Computed values

- MgGa3SnP5 (C2221): r²SCAN V/N 22.0 Å^3/atom
- tetragonal Eu1 La2 O5 Zn1 (I4/mcm, tetragonal): r²SCAN ΔH_f -3.02 eV atom⁻¹